DFT results

At the PBEsol level, amorphous-phase Ru₃₆Al₅₄O₁₀ (melt-and-quench method) (remark: its elements have begun to separate, so it may depend on the cell's size; a learned potential made the glass) shows a typical distance from O to the nearest atom of the same element of 2.63 angstrom, a typical O-to-nearest-Ru distance of 3.34 angstrom, a typical O-to-nearest-Al distance of 1.82 angstrom, a typical distance from Ru to the nearest atom of the same element of 2.70 angstrom, a typical Ru-to-nearest-Al distance of 2.45 angstrom and a typical distance from Al to the nearest atom of the same element of 2.64 angstrom.